DFT results

formula & space group & method & remark & result \\
\hline
NiPtO3 & R-3 & r2SCAN+U & - & maximum magnetic moment on an individual atom 1.66 μ_B; spontaneous magnetization 0.00 T; energy of the lowest non-ferromagnetic order relative to the ferromagnetic state -4 meV per magnetic atom \\
GeW$_2$O$_6$ & Pbcn, orthorhombic & r2SCAN+U & - & maximum magnetic moment on an individual atom 0.85 μ_B; spontaneous magnetization 0.00 T; energy of the lowest non-ferromagnetic order relative to the ferromagnetic state -127 meV per magnetic atom \\
Ba$_5$Hg$_2$C & I4/mmm, tetragonal & r²SCAN & the magnetic order is undecided & maximum magnetic moment on an individual atom 0.90 μ_B; spontaneous magnetization 0.00 T; magnitude of the spin polarisation P at the Fermi energy 0.00 %; energy of the lowest non-ferromagnetic order relative to the ferromagnetic state -3 meV per magnetic atom \\
NiCoO3 & R-3 & r2SCAN+U & - & maximum magnetic moment on an individual atom 1.33 μ_B; spontaneous magnetization 0.26 T; energy of the lowest non-ferromagnetic order relative to the ferromagnetic state 61 meV per magnetic atom \\
Ca$_2$La$_2$TaNbV$_2$O$_{12}$ & Pc, monoclinic & r2SCAN+U & - & maximum magnetic moment on an individual atom 2.07 μ_B; spontaneous magnetization 0.00 T; energy of the lowest non-ferromagnetic order relative to the ferromagnetic state -23 meV per magnetic atom \\
Co$_2$Pt & Pnma, orthorhombic & r²SCAN & - & maximum magnetic moment on an individual atom 2.14 μ_B; spontaneous magnetization 1.32 T; magnitude of the spin polarisation P at the Fermi energy 71 %; energy of the lowest non-ferromagnetic order relative to the ferromagnetic state 123 meV per magnetic atom \\
LiMgCr(PO4)2 & Cm & r2SCAN+U & - & maximum magnetic moment on an individual atom 2.41 μ_B; spontaneous magnetization 0.00 T; energy of the lowest non-ferromagnetic order relative to the ferromagnetic state -2 meV per magnetic atom \\
ZnNi$_3$F$_8$ & R$\bar{3}$, rhombohedral & r2SCAN+U & the magnetic order is undecided & maximum magnetic moment on an individual atom 1.76 μ_B; spontaneous magnetization 0.19 T; energy of the lowest non-ferromagnetic order relative to the ferromagnetic state -7 meV per magnetic atom \\
Li$_2$CrW$_2$O$_8$ & P$\bar{1}$, triclinic & r2SCAN+U & the magnetic order is undecided & maximum magnetic moment on an individual atom 2.49 μ_B; spontaneous magnetization 0.34 T; energy of the lowest non-ferromagnetic order relative to the ferromagnetic state 0.0 meV per magnetic atom \\
Li$_2$CrO$_3$ & C2/c, monoclinic & r2SCAN+U & - & maximum magnetic moment on an individual atom 1.67 μ_B; spontaneous magnetization 0.00 T; energy of the lowest non-ferromagnetic order relative to the ferromagnetic state -23 meV per magnetic atom \\
V4C7S8 & P-3 & r²SCAN & the magnetic order is undecided & maximum magnetic moment on an individual atom 1.08 μ_B; spontaneous magnetization 0.16 T; magnitude of the spin polarisation P at the Fermi energy 76 %; energy of the lowest non-ferromagnetic order relative to the ferromagnetic state 0.0 meV per magnetic atom \\
Nb$_3$MnFe$_4$Sb$_4$ & P$\bar{4}$3m, cubic & r²SCAN & - & maximum magnetic moment on an individual atom 3.69 μ_B; spontaneous magnetization 0.00 T; energy of the lowest non-ferromagnetic order relative to the ferromagnetic state -7 meV per magnetic atom \\